Simulation summary

* amorphous multicomponent oxide with In, Ga and Zn cations in a mole ratio of 4:2:3, metal with a share of the trapped electrons at an O vacancy (charge 0): HSE06 on r2SCAN geometries (remark: such values missed their lab check; a learned potential made the glass; some sites may ionize in a larger cell) size of the quadrupole coupling C_Q of ⁷¹Ga (mean over 11 sites where that is Ga) 18.4 MHz, size of the quadrupole coupling C_Q of ⁷¹Ga (lowest of 11 sites where that is Ga) 10.3 MHz, size of the quadrupole coupling C_Q of ⁷¹Ga (highest of 11 sites where that is Ga) 27.1 MHz, scatter (1σ) of the size of the quadrupole coupling C_Q of ⁷¹Ga (over 11 sites where that is Ga) 6.2 MHz
* amorphous In-Ga-Zn oxide (In:Ga:Zn = 3:1:1), metal with a share of the trapped electrons at an O vacancy holding one H (charge -1; with two electrons trapped on metals): HSE06 on r2SCAN geometries (remark: such values missed their lab check; a learned potential made the glass; most sites may ionize in a larger cell; some sites aren't minima in HSE06; some sites include a lasting rearrangement of the glass; most sites are probably less stable than at charge +1) size of the quadrupole coupling C_Q of ⁷¹Ga (mean over 14 sites where that is Ga) 19.4 MHz, size of the quadrupole coupling C_Q of ⁷¹Ga (lowest of 14 sites where that is Ga) 10.3 MHz, size of the quadrupole coupling C_Q of ⁷¹Ga (highest of 14 sites where that is Ga) 36.6 MHz, scatter (1σ) of the size of the quadrupole coupling C_Q of ⁷¹Ga (over 14 sites where that is Ga) 7.2 MHz
* Ga₂O₃ (amorphous), nearest metal to an H on metal at an O vacancy holding one H (charge +1): r²SCAN (remark: such values missed their lab check; a learned potential made the glass; some sites include a lasting rearrangement of the glass) size of the quadrupole coupling C_Q of ⁷¹Ga (mean over 24 sites where that is Ga) 20.3 MHz, size of the quadrupole coupling C_Q of ⁷¹Ga (lowest of 24 sites where that is Ga) 6.6 MHz, size of the quadrupole coupling C_Q of ⁷¹Ga (highest of 24 sites where that is Ga) 41.3 MHz, scatter (1σ) of the size of the quadrupole coupling C_Q of ⁷¹Ga (over 24 sites where that is Ga) 8.0 MHz, size of the quadrupole coupling C_Q of ⁷¹Ga (mean over the 14 sites where it's bonded to 3 O and 1 H) 21.8 MHz, size of the quadrupole coupling C_Q of ⁷¹Ga (mean over the 10 sites where it's bonded to 4 O and 1 H) 18.3 MHz